Computed values

Task: estimate the DFT (LDA) result for VRuAgAu (No. 47).
Answer: magnetization M 0.27 μB per atom

Q: What does DFT-r2SCAN give for LaAgCdSb2 (No. 156)?
A: The V/N is 28.8 Å^3/atom.

Q: What does r2SCANh give for TlScCdF6 (No. 149)?
A: The calculated bandgap is 5.63 eV.

Task: estimate the PET-OMat-S (machine-learned potential) result for MnBeZn2O4 (No. 121) (-0.8% uniaxial strain along [110]) (remark: without LO-TO splitting).
Answer: ω_max(Γ) 647 cm^-1

Task: estimate the PET-MAD-S 1.6 (machine-learned potential) result for Sr2La4Pd3Pt3 (No. 139).
Answer: formation enthalpy -0.93 eV/atom

Task: estimate the MACE-MPA-0 (machine-learned potential) result for ordered ZnSn0.5Si0.5As1.5P0.5 (No. 1).
Answer: formation enthalpy -0.21 eV/atom

Task: estimate the DFT-PBEsol result for PbSn3S4 (No. 65) (remark: without LO-TO splitting).
Answer: ω_max(Γ) 235 cm^-1

Task: estimate the MACE-MPA-0 (machine-learned potential) result for MgY4Se7 (No. 8) (+3% uniaxial strain along [010]).
Answer: V/N 25.8 Å^3/atom